DFT results

* beta-SiC: PBEsol energy per atom referenced to the P63mc structure 0.99 meV/atom